| crystal | space group | system | method | remark | result | observed |
|---|---|---|---|---|---|---|
| TaWC₂ | No. 25 | ε_biax = +2% in the (001) plane | r2SCAN | - | calculated electronic band gap 0.0 eV | - |
| ordered Ge₂.₅Si₀.₅N₄ | No. 166 | - | RPBE | - | directionally averaged hole effective mass (harmonic mean) 0.785 mₑ | - |
| Ru₂PdIrSi₂ | No. 187 | - | LDA | doubtful: it includes the strain energy of another functional's geometry | formation energy per atom -0.3 eV atom⁻¹ | - |
| AgGa₄ | No. 187 | - | LDA | - | calculated electronic band gap 0.0 eV | - |
| ThIrPb | No. 189 | - | PBEsol | - | mean atomic volume 23 Å³ per atom | - |
| ThC | Fm-3m | on the lattice of ThN | PBEsol | - | bulk modulus B 189 GPa | unstrained ThC (Fm-3m): bulk modulus 109 GPa |
| PbZnTe₂ | No. 166 | - | LDA | - | formation energy per atom -0.2 eV atom⁻¹ | - |
| ordered SrHf₀.₅Ti₀.₅O₃ | No. 87 | - | PBE | - | mean atomic volume 13 Å³ per atom | - |
| Li₂Pt₄BiAsO₈ | No. 99 | - | PW91 | - | conduction-band effective mass 0.41 mₑ | - |
| B2 ScRu | No. 221 | - | PBEsol | - | electronic density of states near the Fermi level (within about 0.2 eV) 0.902 states/eV per atom; mean carrier speed at the Fermi energy 5.301 10⁵ m/s; melting temperature T_m 1858 K | melting point 2210 °C (CsCl type) |
| Ba₂SbTaO₆ | No. 225 | - | r2SCAN | - | mean atomic volume 15 Å³ per atom | - |
| ordered PtSe₀.₇₅S₀.₇₅Te₀.₅ | - | sheet | r2SCAN | doubtful | conduction band minimum below the vacuum level 4.8 eV | - |
| wurtzite SiGe | P63mc | +2.4% biaxial strain in the (11-20) plane, other dimensions held | LDA | - | calculated smallest valence-to-conduction band gap at the same k-point 0.313 eV | - |
| WMo₂VTeO₇ | No. 8 | - | PBE+D3(BJ) | - | formation energy per atom -1.7 eV atom⁻¹ | - |
| GaAlAs2 | P3m1 | +1.5% biaxial strain in the (0001) plane | PBEsol | - | conduction-band effective mass 0.06 mₑ | - |
| NaBa₂LaTi₄O₁₂ | No. 123 | - | r2SCAN | - | calculated smallest valence-to-conduction band gap at the same k-point 2.175 eV | - |